* wurtzite AlN in P63mc, Na on Al's site, net spin 3 μB at charge +1 and 2 μB at charge 0: HISS (remark: the spin is unsure; from an extrapolated curve; such barriers missed their lab check, and real ones can be far lower) hole capture barrier Eb (classical, CCD, initial charge state q = 0) 0.10 eV
* sapphire (aluminium oxide), Re replacing Al, total magnetic moment 3 μB for q = +1 and 2 μB for q = 0: DD-r²SCAN (remark: from an extrapolated curve; such barriers missed their lab check, and real ones can be far lower) ΔEb for electron capture, q = +1 (classical, from potential energy curves along the configuration coordinate) 2.46 eV
* hafnium dioxide in Pca2_1, W replacing Hf, total magnetic moment 0 μB for q = -4 and 1 μB for q = -5: DD-r²SCAN (remark: one charge is never the lowest (negative U); an unsure charge correction; such barriers missed their lab check, and real ones can be far lower) ΔEb for electron capture, q = -4 (classical, from potential energy curves along the configuration coordinate) 0.03 eV, Marcus electron-capture barrier, q = -4 0.03 eV
* ordered Hf0.5Zr0.5O2 in Pc, Sr replacing Hf, total magnetic moment 1 μB for q = +1 and 0 μB for q = 0: r²SCAN (remark: the same atoms are lower as another defect; the host also self-traps holes; from an extrapolated curve; such barriers missed their lab check, and real ones can be far lower) hole capture barrier Eb (classical, CCD, initial charge state q = 0) 0.20 eV, Marcus activation energy for hole capture by the defect in charge state 0 0.23 eV
* wurtzite GaN in P63mc, As on N's site next to interstitial N, net spin 0 μB at charge +3 and 1 μB at charge +2: DD-r²SCAN (remark: it has rearranged away from the named sites; one charge is never the lowest (negative U); one vibration describes it poorly; such barriers missed their lab check, and real ones can be far lower) hole capture barrier Eb (classical, CCD, initial charge state q = +2) 0.00 eV